HSE06 predicts that monoclinic ordered LiSbSe<sub>1.5</sub>S<sub>0.5</sub> (Pm) (remark: doubtful: it includes the strain energy of another functional's geometry) has an enthalpy of mixing ΔH<sub>mix</sub> from the P21/m end members LiSbS<sub>2</sub> and LiSbSe<sub>2</sub> of 17.71 meV atom⁻¹.